Calculated properties

According to rVV10, a sheet of InSbSe$_{3}$ in #156 (2 layers) (remark: doubtful) has a CBM depth below vacuum of 4.82 eV.
At the HSE12s level, a sheet of SnTeS$_{4}$ in #10 (1 layer) shows a CBM depth below vacuum of 4.96 eV.
At the DFT-LDA level, the (100) surface of BeP2 in P21/c (7.9 Å film) shows a CBM depth below vacuum of 4.31 eV.
At the optB88-vdW level, Rb$_{2}$AuCl (10$\bar{1}$0) in #166 (6.8 Å film) shows a CBM depth below vacuum of 3.40 eV.
According to GAM, the (110) surface of LiBaGaP2 in C2/m (7.6 Å film) has a CBM depth below vacuum of 2.98 eV.
According to WC, the (100) surface of Cu2InAlTe4 in I-42m (9.1 Å film) has a CBM depth below vacuum of 3.78 eV.
According to HSE06 hybrid DFT, CaTa$_{2}$O$_{6}$ (010) in #12 (5.7 Å film) has a CBM depth below vacuum of 1.97 eV.
According to HSE06@PBE, Al$_{2}$GaB$_{3}$N$_{6}$ (10$\bar{1}$0) in #157 (8.6 Å film) has a CBM depth below vacuum of 2.12 eV.
At the HSE06 hybrid DFT level, CsScCdBr$_{6}$ (11$\bar{2}$0) in #149 (14.0 Å film) shows a CBM depth below vacuum of 3.51 eV.
According to MGGAC, BeZn$_{2}$S$_{3}$ (010) in #44 (16.5 Å film) has a CBM depth below vacuum of 2.89 eV.
At the DFT (PBEsol) level, a (010) film of Cd$_{2}$HgTe$_{3}$ (about 14 Å thick ({110} on the underlying cubic axes)) shows a CBM depth below vacuum of 4.24 eV.
According to r²SCAN+D3(BJ), Cd$_{5}$OS$_{4}$ (100) in #119 (4.1 Å film) (remark: doubtful: the cells may differ in a second way, such as a distortion that only some of them made, so their differences needn't come from the stated change) has a CBM depth below vacuum of 4.06 eV.
According to DFT (PBEsol), a Ce-on-Th substitution (Ce$_\text{Th}$) in a sheet of Th$_{2}$S$_{2}$SeH$_{2}$ (25% Ce) (remark: doubtful) has a CBM depth below vacuum of 5.98 eV.
At the r2SCAN meta-GGA level, the (100) surface of Hg2Zn3S2Te3 in Imm2 (8.4 Å film) shows a CBM depth below vacuum of 4.24 eV.
According to r2SCAN meta-GGA, a (001) film of AgBS$_{2}$ (about 9 Å thick (on the ordered crystal's own axes)) has a CBM depth below vacuum of 4.15 eV.
According to SCAN+rVV10, a sheet of PdSeICl in #2 (1 layer) has a CBM depth below vacuum of 4.74 eV.